{"formula": "LaSbO₃", "sg": "P2₁/m", "xc": "r2SCAN+rVV10", "5d-projected electron count per La site in the occupied bands": 1.1, "centre of gravity of the occupied La 5d states with respect to the top of the valence band [eV]": -3.84, "4f-projected electron count per La site in the occupied bands": 0.2, "centre of gravity of the occupied La 4f states with respect to the top of the valence band [eV]": -2.84, "5s-projected electron count per Sb site in the occupied bands": 1.3, "centre of gravity of the occupied Sb 5s states with respect to the top of the valence band [eV]": -7.07}
{"formula": "Hf2PtAs", "sg": "P21/m", "xc": "DFT-r2SCAN", "unscreened free-carrier plasma energy ħω_p [eV]": 3.28, "lowest bare plasma energy over all polarisations [eV]": 2.38, "lowest plasmon energy [eV]": 17.60, "percentage of solar radiation absorbed by an opaque slab [%]": 51, "light transmittance τv of a 10 nm layer [%]": 31, "spectral width of the hyperbolic regime [eV]": 0.00}
{"formula": "MoBr₂Cl₂", "sg": "C2/m", "xc": "r2SCAN+U+rVV10", "4d-projected electron count per Mo site in the occupied bands": 4.5, "4p-projected electron count per Br site in the occupied bands": 5.2, "centre of gravity of the occupied Br 4p states with respect to the top of the valence band [eV]": -2.53, "3p-projected electron count per Cl site in the occupied bands": 5.3, "centre of gravity of the occupied Cl 3p states with respect to the top of the valence band [eV]": -2.14}
{"formula": "ordered BeSe₀.₅S₀.₅", "sg": "I-42d", "xc": "DFT-r2SCAN", "avg. Bader vol. (Be) [Å³]": 2.1, "avg. Bader vol. (Se) [Å³]": 30.8, "avg. Bader vol. (S) [Å³]": 28.0}